First-principles data

Calculations on Mg₄SSe₄Zn (space group P1, triclinic) (uniaxial [001] strain of -1%) with PBEsol yield a harmonic mean of the directional hole effective masses of 0.535 m0, a strain energy per atom of 0.394 meV/atom and a tension-positive uniaxial stress of -0.486 GPa.

Calculations on HfN₈Si₅ (space group F4̄3m, cubic) with LDA (VWN) yield a harmonic mean of the directional hole effective masses of 1.391 m0.